- α-cristobalite SiO2(101) with 4.9 single silanols per nm², reaction O-SiMe3* + Al2Me6 → O-Al2Me5* + SiMe4 (inhibitor's displacement; following O-H* + SiMe3(NMe2) → O-SiMe3* + HNMe2; the grafted Si is bonded to one O of the surface), 1.63 nm² cell: r²SCAN+rVV10 (remark: not checked against measurements; a higher saddle may lie on the way) surface reaction barrier from the adsorbed reactant, E_act 2.16 eV, ΔE_TS with reactants at infinite separation as reference 1.36 eV, reverse barrier from the adsorbed products 2.29 eV, maximum uphill energy along the full pathway through desorption, from any state to any later one 2.16 eV
- (2×1)-reconstructed Si(100) carrying one F on every dimer atom, etch step F2(g) → F (on a further Si) + F (on its neighbour Ge and a further Si), with the surface's Ge-Si parted (the first reaction of F2 near the Si-Ge back bond of (*Ge)(*Si)SiF2; once the site has reacted with 1 F2; Ge in place of one of the site's Si neighbours), 1.18 nm² surface cell: HSE06-D3(BJ)//r²SCAN+rVV10 (remark: r2SCAN+rVV10 missed its lab check on barriers; another bond may react more easily; the saddle may be that of another motion) forward activation barrier starting from the adsorbed reactant 0.04 eV, saddle-point energy relative to the separated reactants 0.01 eV, reverse activation barrier, E_a,rev 5.42 eV, maximum energy climb along the reaction path, from any state to a later one 0.04 eV